Calculated properties

second TS in the cleavage of the Hf-N linkage of the Hf(OH)3-NHHf(OH)3 cluster by HF in water, modelling the surface oxide on an Hf nitride, 3 further explicit waters, etchant at 1 mol/L, a path on which the metal first binds the new group; at this point: Hf-N breaks | B3LYP-D4/C-PCM | Hf-N distance (bond to the leaving group): 3.399 Å | magnitude of the imaginary frequency: 103 cm-1
the gas-phase protolysis Hf(NH2)I3 + NH3 → Hf(NH2)2I2 + HI | ωB97X-D3(BJ) | Hf-N distance (new bond in the first product): 2.01 Å | Hf-N Mayer bond order (new bond in the first product): 1.22 | Hirshfeld charge on the Hf in the first product: 0.61 e | H-I distance (new bond in the second product): 1.61 Å | H-I Mayer bond order (new bond in the second product): 0.99